crystal & system & functional & remark & lower limit of log10 of the uptake rate on Ru(0001) over that on SiOCH (150 °C) & upper limit of log10 of the uptake rate on Ru(0001) over that on SiOCH (150 °C) \\
\hline
bare Ru(0001) versus methylated amorphous SiO2 (a model of SiOCH), with 2.8 Si-CH3 and 1.4 OH per nm² & initial uptake of bis(ethylcyclopentadienyl)ruthenium after the inhibitor C6H6 (100 Pa; a full layer wherever it stays), precursor at 10 Pa & transition-state theory on rev-vdW-DF2//r²SCAN+rVV10 (no better than guessing on published processes) & this method missed its lab check on sticking probabilities; first steps on ideal surfaces, not a film's selectivity; one patch of a glass that a learned potential made; the limits are for a further step that takes 1 s or no time; the slab may have a lower form; this approach missed its lab check on selectivity; uptake on Ru(0001) is rough; uptake on SiOCH may be too high & 3.0 & 6.0 \\